Calculated properties

transition-state theory on optB88-vdW//r²SCAN+rVV10 gives the reaction Ru(dmbd)(CO)3 → Ru(CO)3* + dmbd* (Ru(dmbd)(CO)3 = tricarbonyl(2,3-dimethylbutadiene)ruthenium) at a full inhibitor layer of butylphosphonic acid (bound by BuPO3H2 → PC4H10O3* + ½ H2; 5.4 per nm²), less one molecule per cell, on bare Cu(111) (1.48 nm² cell, gas at 10 Pa) (remark: not checked against measurements; a surface atom is drawn up, over an unknown barrier; from a constrained structure, not a true saddle; the inhibitors move aside, over an unknown barrier; the reference layer relaxed to a lower form; with estimated vibrations) a log10(k/s⁻¹) from the adsorbed state at 250 °C of -21.4.
DFT (r2SCAN) gives La-Ta co-doped m-HfO2 (P21/c), 6.25 cat% La and 6.25 cat% Ta (no applied stress, one SQS realization with cell contents Hf28La2Ta2O64) (remark: not checked against measurements) an energy relative to the polar o-phase (Pca2_1) of -41.0 meV per formula unit.
r²SCAN+rVV10 predicts that Al–Ce co-doped polar o-phase ZrO2 (Pca2_1) with Al on 6.25% and Ce on 3.12% of cation sites, compensated by vacancies on 1.56% of O sites (0 GPa, Zr29Al2CeO63 quasirandom supercell, single configuration, single domain, 1-axis on the long axis, 3-axis on the polarization vector as defined from cubic fluorite) (remark: not checked against measurements) has a d33 of -3.4 pm/V, a d31 of -1.6 pm/V, a d32 of -3.2 pm/V, a d15 of -1.9 pm/V, a d24 of 11.1 pm/V and a clamped-film piezoelectric coefficient d33,f along c of -4.91 pm/V.
ωB97M-V//ωB97X-D3(BJ) predicts that the gas-phase dissociation NbMe⁺ → Nb⁺ + CH3 (remark: not checked against measurements; an atom's spin-orbit lowering may be too small) has a dissociation energy (T = 0 K) of 2.51 eV.